Relaxed structures from a DFT study of Fe on Ga's site at the As core of the Lomer edge dislocation in GaAs (F-43m)

They can include metastable forms and reference structures, such as a clean host or a free molecule. Learned potentials proposed many of the starting structures, and made any amorphous part.

The defect in the dipole's cell (As280FeGa279, charge -2, net moment 3 μB), relaxed in r2SCAN:
560
Lattice="19.9079 -20.1493 -2.0116 19.9108 20.1493 1.9971 0 0 16.0337" pbc="T T T"
Ga 19.943 -17.997 -0.014
As 22.045 -16.56 -0.009
As 18.078 -16.495 -0.006
Ga 24.437 -12.28 -0.009
Ga 20.446 -12.245 -0.007
Ga 16.546 -12.148 -0.008
Ga 12.632 -11.987 -0.008
As 26.515 -10.881 -0.01
As 18.533 -10.754 -0.006
As 22.459 -10.806 -0.008
As 10.616 -10.676 -0.004
As 14.639 -10.681 -0.006
Ga 8.63 -6.676 -0.003
Ga 12.598 -6.676 -0.005
Ga 16.501 -6.564 -0.006
Ga 20.376 -6.473 -0.008
Ga 24.397 -6.457 -0.01
Ga 28.499 -6.357 -0.011
Ga 32.582 -6.367 -0.012
As 10.614 -5.364 -0.004
As 6.724 -5.224 -0.003
As 14.504 -5.225 -0.005
As 18.358 -5.037 -0.007
As 22.326 -5.025 -0.008
As 26.373 -4.965 -0.01
As 34.687 -4.971 -0.013
As 30.544 -4.842 -0.011
Ga 9.396 -1.238 -0.004
Ga 11.831 -1.239 -0.004
Ga 5.548 -0.821 -0.002
Ga 15.676 -0.821 -0.007
Ga 1.532 -0.736 -0.001
Ga 19.69 -0.74 -0.007
Ga 23.727 -0.691 -0.009
Ga 37.28 -0.662 -0.014
Ga 27.844 -0.589 -0.01
Fe 33.257 -0.587 -0.011
As 32.84 -1.986 1.925
Ga 35.943 2.191 1.931
Ga 32.257 2.653 1.923
As 19.539 -19.402 1.991
Ga 18.296 -15.093 1.995
Ga 22.258 -15.139 1.995
As 20.333 -13.665 1.999
As 24.348 -13.734 1.995
As 16.474 -13.522 1.998
Ga 18.534 -9.361 1.998
Ga 22.464 -9.36 1.996
Ga 26.511 -9.387 1.993
Ga 10.615 -9.335 1.999
Ga 14.628 -9.336 1.997
As 8.605 -8.018 2.001
As 12.624 -8.018 1.999
As 16.579 -7.933 1.998
As 20.474 -7.898 1.997
As 24.473 -7.923 1.994
As 28.518 -7.871 1.99
Ga 10.614 -4.03 2
Ga 6.839 -3.862 2.001
Ga 14.387 -3.863 1.999
Ga 18.164 -3.624 1.997
Ga 22.142 -3.591 1.996
Ga 26.255 -3.498 1.991
Ga 34.773 -3.509 2.004
Ga 30.647 -3.34 2.008
As 8.789 -2.513 2
As 12.438 -2.514 2
As 5.114 -2.215 2.002
As 16.111 -2.214 1.997
As 20.052 -2.147 1.996
As 24.067 -2.116 1.993
As 36.965 -2.119 1.981
As 28.254 -2.019 1.984
Ga 8.18 1.911 2.002
Ga 13.047 1.911 1.999
Ga 4.05 2.101 2.003
Ga 17.178 2.099 1.997
Ga 21.191 2.148 1.996
Ga 25.132 2.208 1.99
Ga 28.787 2.683 1.975
As 10.616 3.106 2
As 6.241 3.469 2.002
As 14.99 3.466 1.999
As 19.095 3.585 1.998
As 23.067 3.639 1.996
As 26.767 3.941 1.998
As 34.284 3.916 1.989
As 30.533 4.27 1.993
Ga 8.604 7.721 2.001
Ga 12.633 7.721 2
Ga 16.707 7.866 1.998
Ga 20.7 7.901 1.997
Ga 24.594 8.009 1.995
Ga 28.511 8.166 1.993
As 10.618 9.243 2.001
As 14.63 9.264 1.999
As 18.687 9.336 1.998
As 22.607 9.398 1.996
As 26.503 9.47 1.995
Ga 24.638 13.587 1.995
Ga 16.745 13.689 1.999
Ga 20.76 13.679 1.997
As 18.812 15.124 1.998
As 22.78 15.112 1.996
Ga 19.936 -18.007 3.996
As 22.036 -16.564 3.999
As 18.064 -16.511 3.997
Ga 24.435 -12.281 3.999
Ga 20.444 -12.246 4.002
Ga 16.545 -12.147 4.001
Ga 12.633 -11.985 4.002
As 26.514 -10.882 3.997
As 18.532 -10.754 4.002
As 22.458 -10.807 4
As 10.617 -10.675 4.005
As 14.639 -10.679 4.003
Ga 8.63 -6.675 4.005
Ga 12.598 -6.676 4.003
Ga 16.5 -6.564 4.002
Ga 20.375 -6.473 4.001
Ga 24.393 -6.459 3.998
Ga 28.483 -6.377 3.999
Ga 32.581 -6.383 4.003
As 10.614 -5.363 4.004
As 6.724 -5.224 4.005
As 14.504 -5.225 4.003
As 18.358 -5.037 4.001
As 22.324 -5.026 4
As 26.369 -4.969 3.994
As 34.692 -4.993 3.999
As 30.528 -4.868 3.994
Ga 9.395 -1.238 4.004
Ga 11.83 -1.238 4.004
Ga 5.543 -0.821 4.006
Ga 15.679 -0.821 4.002
Ga 1.521 -0.739 4.003
Ga 19.697 -0.741 4
Ga 23.74 -0.696 3.995
Ga 33.205 -0.666 3.958
Ga 37.288 -0.698 3.979
Ga 27.842 -0.623 3.98
As 7.745 0.528 4.005
As 13.48 0.528 4.002
As 3.669 0.696 4.006
As 17.555 0.695 4
As 21.589 0.746 3.999
As 25.631 0.82 3.996
As 35.407 0.825 3.969
As 31.778 1.341 3.973
As 29.291 1.351 3.988
Ga 10.617 4.634 4.005
Ga 6.403 4.912 4.006
Ga 14.83 4.91 4.003
Ga 18.883 5.009 4.002
Ga 22.851 5.053 4
Ga 26.678 5.308 3.999
Ga 34.371 5.289 3.983
Ga 30.53 5.569 3.99
As 8.582 6.214 4.005
As 12.651 6.212 4.004
As 16.794 6.411 4.002
As 20.813 6.477 4.001
As 24.663 6.634 4.002
As 28.519 6.835 3.999
As 32.539 6.833 3.996
Ga 10.622 10.752 4.005
Ga 14.638 10.758 4.004
Ga 18.681 10.784 4.002
Ga 22.606 10.792 4
Ga 26.513 10.815 3.999
As 16.675 12.219 4.002
As 24.561 12.217 3.999
As 12.632 12.272 4.003
As 20.666 12.251 4.001
Ga 22.969 16.528 4
Ga 18.983 16.565 3.999
As 21.082 18.002 3.998
As 19.539 -19.403 6.005
Ga 18.286 -15.103 6.005
Ga 22.253 -15.142 6.004
As 20.325 -13.672 6.004
As 24.344 -13.737 6.002
As 16.473 -13.522 6.007
Ga 18.533 -9.361 6.006
Ga 22.463 -9.361 6.003
Ga 26.506 -9.394 6.003
Ga 10.615 -9.334 6.008
Ga 14.628 -9.335 6.007
As 8.606 -8.017 6.01
As 12.624 -8.017 6.008
As 16.579 -7.932 6.007
As 20.473 -7.898 6.005
As 24.471 -7.924 6.002
As 28.513 -7.881 6.001
Ga 10.613 -4.03 6.008
Ga 6.839 -3.861 6.009
Ga 14.387 -3.863 6.008
Ga 18.165 -3.624 6.005
Ga 22.141 -3.593 6.003
Ga 26.242 -3.515 6
Ga 34.811 -3.529 5.997
Ga 30.548 -3.376 5.999
As 8.789 -2.513 6.009
As 12.438 -2.514 6.008
As 5.113 -2.215 6.01
As 16.112 -2.214 6.006
As 20.053 -2.147 6.005
As 24.068 -2.116 6.002
As 36.974 -2.117 5.993
As 28.239 -2.022 5.997
As 32.818 -2.025 6.002
Ga 8.176 1.909 6.01
Ga 13.048 1.91 6.007
Ga 4.044 2.098 6.011
Ga 17.181 2.098 6.005
Ga 21.197 2.145 6.004
Ga 25.137 2.202 6
Ga 35.912 2.189 5.977
Ga 28.8 2.676 5.994
Ga 32.259 2.665 5.981
As 10.614 3.105 6.008
As 6.236 3.467 6.01
As 14.992 3.465 6.007
As 19.099 3.583 6.005
As 23.073 3.637 6.004
As 26.776 3.932 6.002
As 34.279 3.928 5.997
As 30.532 4.275 5.998
Ga 8.602 7.719 6.009
Ga 12.633 7.718 6.008
Ga 16.709 7.865 6.007
Ga 20.701 7.9 6.005
Ga 24.594 8.009 6.005
Ga 28.512 8.167 6.002
As 10.617 9.241 6.008
As 14.63 9.261 6.007
As 18.688 9.335 6.006
As 22.608 9.398 6.005
As 26.504 9.47 6.004
Ga 24.638 13.588 6.003
Ga 16.756 13.674 6.013
Ga 20.762 13.678 6.005
As 18.814 15.122 6.003
As 22.78 15.112 6.004
Ga 19.936 -18.006 8.014
As 22.036 -16.564 8.009
As 18.064 -16.511 8.012
Ga 24.433 -12.283 8.007
Ga 20.444 -12.247 8.007
Ga 16.544 -12.148 8.012
Ga 12.633 -11.985 8.014
As 26.512 -10.886 8.006
As 18.531 -10.755 8.01
As 22.457 -10.808 8.006
As 10.617 -10.676 8.012
As 14.639 -10.679 8.01
Ga 8.63 -6.675 8.014
Ga 12.598 -6.675 8.012
Ga 16.5 -6.564 8.011
Ga 20.374 -6.473 8.009
Ga 24.39 -6.463 8.007
Ga 28.477 -6.383 8.006
Ga 32.58 -6.387 8.005
As 10.614 -5.363 8.013
As 6.724 -5.223 8.014
As 14.504 -5.224 8.012
As 18.358 -5.037 8.01
As 22.324 -5.025 8.008
As 26.367 -4.972 8.007
As 34.687 -4.982 8.004
As 30.525 -4.866 8.006
Ga 9.395 -1.237 8.013
Ga 11.83 -1.238 8.012
Ga 5.542 -0.822 8.015
Ga 15.68 -0.822 8.01
Ga 1.522 -0.742 8.016
Ga 19.698 -0.742 8.009
Ga 23.741 -0.698 8.008
Ga 37.299 -0.705 8.003
Ga 27.839 -0.626 8.007
Ga 33.221 -0.634 8.005
As 7.744 0.528 8.014
As 13.48 0.528 8.011
As 3.667 0.695 8.016
As 17.556 0.694 8.009
As 21.592 0.745 8.009
As 25.632 0.818 8.008
As 35.417 0.822 8.003
As 29.288 1.347 8.006
As 31.775 1.346 8.005
Ga 10.616 4.632 8.012
Ga 6.4 4.91 8.014
Ga 14.831 4.908 8.011
Ga 18.886 5.007 8.009
Ga 22.855 5.051 8.008
Ga 26.684 5.302 8.007
Ga 34.371 5.293 8.004
Ga 30.531 5.568 8.005
As 8.58 6.211 8.012
As 12.651 6.21 8.011
As 16.796 6.408 8.01
As 20.816 6.474 8.009
As 24.668 6.63 8.007
As 28.521 6.834 8.006
As 32.538 6.834 8.005
Ga 10.619 10.744 8.014
Ga 14.64 10.75 8.013
Ga 18.685 10.778 8.013
Ga 22.606 10.793 8.008
Ga 26.513 10.816 8.007
As 16.678 12.21 8.015
As 24.561 12.218 8.008
As 12.631 12.262 8.014
As 20.665 12.251 8.009
Ga 22.969 16.527 8.008
Ga 18.992 16.556 8.007
As 21.081 18.002 8.007
As 19.539 -19.402 10.02
Ga 18.296 -15.093 10.015
Ga 22.257 -15.139 10.013
As 20.332 -13.665 10.011
As 24.348 -13.735 10.012
As 16.474 -13.522 10.015
Ga 18.533 -9.361 10.014
Ga 22.462 -9.362 10.011
Ga 26.506 -9.394 10.01
Ga 10.615 -9.335 10.017
Ga 14.628 -9.336 10.016
As 8.606 -8.018 10.018
As 12.624 -8.018 10.016
As 16.579 -7.933 10.015
As 20.473 -7.898 10.013
As 24.471 -7.925 10.012
As 28.513 -7.881 10.011
Ga 10.613 -4.03 10.017
Ga 6.839 -3.861 10.018
Ga 14.387 -3.863 10.016
Ga 18.165 -3.624 10.014
Ga 22.141 -3.593 10.013
Ga 26.242 -3.516 10.014
Ga 34.811 -3.529 10.012
Ga 30.548 -3.376 10.013
As 8.789 -2.513 10.017
As 12.438 -2.514 10.017
As 5.113 -2.215 10.02
As 16.112 -2.214 10.015
As 20.053 -2.147 10.014
As 24.068 -2.116 10.014
As 36.974 -2.117 10.013
As 28.239 -2.022 10.016
As 32.818 -2.025 10.007
Ga 8.176 1.909 10.019
Ga 13.048 1.91 10.015
Ga 4.044 2.098 10.021
Ga 17.181 2.098 10.014
Ga 21.197 2.145 10.014
Ga 25.137 2.203 10.016
Ga 35.912 2.189 10.028
Ga 28.8 2.676 10.019
Ga 32.259 2.665 10.028
As 10.614 3.105 10.017
As 6.236 3.467 10.018
As 14.992 3.465 10.015
As 19.1 3.583 10.014
As 23.073 3.637 10.014
As 26.776 3.932 10.011
As 34.279 3.928 10.012
As 30.532 4.275 10.012
Ga 8.601 7.716 10.017
Ga 12.633 7.715 10.016
Ga 16.71 7.861 10.015
Ga 20.704 7.896 10.013
Ga 24.595 8.009 10.01
Ga 28.512 8.167 10.011
As 10.616 9.236 10.017
As 14.631 9.257 10.016
As 18.69 9.329 10.015
As 22.608 9.397 10.011
As 26.504 9.47 10.01
Ga 24.638 13.588 10.012
Ga 16.756 13.677 10.016
Ga 20.763 13.676 10.014
As 18.814 15.123 10.014
As 22.779 15.113 10.013
Ga 19.943 -17.997 12.024
As 22.045 -16.56 12.017
As 18.077 -16.496 12.016
Ga 24.437 -12.28 12.016
Ga 20.446 -12.245 12.017
Ga 16.546 -12.148 12.021
Ga 12.632 -11.987 12.023
As 26.515 -10.882 12.016
As 18.533 -10.754 12.018
As 22.459 -10.806 12.016
As 10.617 -10.676 12.021
As 14.639 -10.681 12.019
Ga 8.63 -6.676 12.022
Ga 12.598 -6.676 12.02
Ga 16.5 -6.565 12.019
Ga 20.375 -6.474 12.017
Ga 24.393 -6.46 12.016
Ga 28.483 -6.377 12.013
Ga 32.581 -6.383 12.007
As 10.614 -5.364 12.021
As 6.724 -5.224 12.022
As 14.504 -5.225 12.02
As 18.358 -5.037 12.018
As 22.324 -5.026 12.017
As 26.369 -4.97 12.02
As 34.692 -4.992 12.01
As 30.528 -4.868 12.018
Ga 9.395 -1.238 12.022
Ga 11.83 -1.238 12.021
Ga 5.543 -0.821 12.024
Ga 15.679 -0.821 12.019
Ga 1.521 -0.739 12.029
Ga 19.697 -0.741 12.019
Ga 23.74 -0.696 12.021
Ga 37.289 -0.698 12.027
Ga 27.842 -0.622 12.032
As 7.745 0.528 12.023
As 13.48 0.528 12.02
As 3.669 0.696 12.026
As 17.555 0.695 12.018
As 21.589 0.746 12.018
As 25.631 0.82 12.021
As 35.407 0.824 12.036
As 31.778 1.341 12.037
As 29.291 1.351 12.024
Ga 10.616 4.632 12.021
Ga 6.402 4.911 12.023
Ga 14.83 4.909 12.02
Ga 18.884 5.008 12.018
Ga 22.852 5.052 12.018
Ga 26.679 5.308 12.014
Ga 34.371 5.289 12.026
Ga 30.53 5.569 12.021
As 8.582 6.212 12.022
As 12.651 6.21 12.021
As 16.794 6.409 12.02
As 20.814 6.475 12.018
As 24.663 6.634 12.013
As 28.52 6.835 12.014
As 32.539 6.833 12.014
Ga 10.619 10.743 12.02
Ga 14.64 10.75 12.018
Ga 18.685 10.778 12.017
Ga 22.607 10.791 12.016
Ga 26.513 10.815 12.015
As 16.678 12.21 12.016
As 20.666 12.25 12.018
As 24.562 12.217 12.015
As 12.631 12.262 12.019
Ga 22.969 16.527 12.018
Ga 18.992 16.556 12.021
As 21.081 18.002 12.019
Ga 33.205 -0.666 12.051
As 19.555 -19.401 14.022
Ga 18.301 -15.09 14.022
Ga 22.26 -15.138 14.021
As 20.336 -13.663 14.022
As 24.35 -13.733 14.02
As 16.475 -13.522 14.023
Ga 18.534 -9.361 14.023
Ga 22.464 -9.36 14.021
Ga 26.512 -9.387 14.02
Ga 10.615 -9.335 14.025
Ga 14.628 -9.337 14.023
As 8.605 -8.018 14.026
As 12.624 -8.018 14.024
As 16.58 -7.934 14.023
As 20.474 -7.898 14.022
As 24.473 -7.923 14.021
As 28.518 -7.871 14.022
Ga 10.614 -4.031 14.025
Ga 6.839 -3.862 14.026
Ga 14.387 -3.863 14.024
Ga 18.165 -3.624 14.022
Ga 22.142 -3.591 14.021
Ga 26.255 -3.499 14.022
Ga 34.772 -3.507 14.005
Ga 30.647 -3.34 14.004
As 8.789 -2.513 14.025
As 12.439 -2.514 14.025
As 5.114 -2.215 14.028
As 16.111 -2.214 14.023
As 20.052 -2.147 14.023
As 24.067 -2.116 14.023
As 36.966 -2.119 14.025
As 28.254 -2.019 14.029
Ga 8.18 1.91 14.027
Ga 13.047 1.911 14.024
Ga 4.05 2.101 14.029
Ga 17.178 2.099 14.022
Ga 21.192 2.148 14.022
Ga 25.132 2.207 14.027
Ga 28.787 2.683 14.037
As 10.615 3.106 14.026
As 6.241 3.469 14.027
As 14.99 3.466 14.024
As 19.095 3.585 14.023
As 23.067 3.639 14.022
As 26.767 3.941 14.015
As 34.283 3.916 14.02
As 30.533 4.271 14.018
Ga 8.603 7.72 14.026
Ga 12.633 7.718 14.025
Ga 16.708 7.865 14.023
Ga 20.7 7.9 14.022
Ga 24.594 8.008 14.02
Ga 28.511 8.166 14.019
As 10.618 9.241 14.026
As 14.63 9.261 14.025
As 18.687 9.335 14.024
As 22.608 9.397 14.02
As 26.503 9.47 14.019
Ga 24.639 13.587 14.02
Ga 16.756 13.675 14.018
Ga 20.763 13.677 14.022
As 18.814 15.122 14.025
As 22.78 15.112 14.022
As 32.839 -1.984 14.085
Ga 35.941 2.191 14.075
Ga 32.257 2.652 14.087
As 7.749 0.529 16.031
As 13.478 0.529 16.028
As 3.678 0.697 16.033
As 17.55 0.695 16.026
As 21.579 0.748 16.026
As 25.613 0.817 16.025
As 35.38 0.805 16.02
As 31.816 1.239 16.022
As 29.295 1.363 16.023
Ga 10.617 4.634 16.03
Ga 6.404 4.913 16.031
Ga 14.829 4.91 16.028
Ga 18.883 5.009 16.027
Ga 22.85 5.054 16.026
Ga 26.679 5.306 16.023
Ga 34.374 5.286 16.021
Ga 30.527 5.565 16.022
As 8.584 6.214 16.031
As 12.651 6.212 16.03
As 16.793 6.411 16.028
As 20.812 6.477 16.026
As 24.663 6.634 16.024
As 28.519 6.835 16.023
As 32.538 6.829 16.021
Ga 10.622 10.752 16.029
Ga 14.638 10.758 16.028
Ga 18.681 10.784 16.028
Ga 22.606 10.792 16.025
Ga 26.512 10.815 16.024
As 16.675 12.219 16.029
As 24.561 12.217 16.024
As 12.632 12.272 16.03
As 20.666 12.251 16.027
Ga 22.969 16.527 16.026
Ga 18.984 16.564 16.029
As 21.082 18.001 16.028
